[PET-OMAD-S (machine-learned potential)] monoclinic Be₄CN₈Si₃ in C2, -1.2% axial strain in the [001] direction: volume = 8 Å³ per atom
[PBEsol] orthorhombic Cu₂In in Cmcm: D(E) averaged from about 0.2 eV below to about 0.2 eV above EF = 0.280 states/eV per atom
[HSE06] rhombohedral ordered Cd₀.₅Hg₀.₅Te in R3m: ΔEf = -0.4 eV per atom
[r2SCAN] hexagonal Pt₂SrZn₃ in P6/mmm, shear strain of +1.12% between the [112̄0] and [11̄00] directions: D(E) averaged from about 0.2 eV below to about 0.2 eV above EF = 0.330 states/eV per atom, E_strain = 0.304 meV per atom, shear stress component = 0.463 GPa